First-principles data

orthorhombic Mg1 O4 Zn3 in Amm2; DFT-r2SCAN; heat of formation -1.95 eV/atom
rhombohedral Cs3 S3 Sb1 in R3m; TASK; electron effective mass m* 0.90 m₀
orthorhombic Ga1 Ge1 Sr1 Zn2 in Imm2; optB86b-vdW (remark: doubtful: it includes the strain energy of another functional's geometry); heat of formation -0.40 eV/atom
WPdNi4 in F-43m; DFT-PBEsol; bulk modulus B 267 GPa
tetragonal Ca1 F2 S1 Sr1 in I4mm, 1 + 1 superlattice; DFT-PBEsol; atomic volume 17.5 A^3/atom
tetragonal In1 Rh2 Zn1 in P4/mmm, +2% biaxial strain in the (110) plane, other dimensions held; DFT-HSE06 (remark: without LO-TO splitting); highest Γ-point phonon frequency 196 1/cm
ZrTi2Ni3Si3 in P3m1, -1.5% biaxial strain in the (0001) plane; DFT-PBEsol (remark: doubtful); low-frequency dielectric constant 26.8
orthorhombic Al1 As5 Ga2 In2 in Imm2, on the lattice of In2Ga2AlP5; HISS; computed energy gap 1.80 eV
tetragonal Al1 Ca3 Li2 in P4/mmm; DFT-PBEsol; density of states within about 0.2 eV of the Fermi energy 0.773 states/eV per atom; unscreened plasma energy averaged over polarisation directions 4.263 eV; bare in-plane plasma frequency ω$_{p}$,ab 4.433 eV; c-axis Drude plasma frequency 3.900 eV; bulk resistivity × MFP, directional mean 14.95 10⁻¹⁶ Ω m²; ρ$_{0λ}$ within the basal plane 13.72 10⁻¹⁶ Ω m²
tetragonal Au2 Ca5 O8 in I4/mmm; WC; atomic volume 13.1 A^3/atom
monoclinic Cd1 Mg2 Te4 Zn1 in Pm, -1.2% biaxial strain in the (001) plane; DFT-PBEsol; energy difference ΔE with respect to the unstrained lattice 1.760 meV/atom; average in-plane stress (σ$_{xx}$ + σ$_{yy}$)/2 (tensile > 0) -0.731 GPa
rhombohedral Mg3 Mn1 Se2 Te2 in R3m; PET-OMat-S+D3(BJ) (machine-learned potential) (remark: not the ground state); elastic constant C$_{44}$ 9.32 GPa; Voigt-Reuss-Hill Poisson ratio ν$_{VRH}$ 0.381; speed of sound (longitudinal, polycrystalline) 3.853 km/s; transverse sound velocity v$_{t}$ of the polycrystalline aggregate 1.689 km/s; Debye temperature (elastic) 185.4 K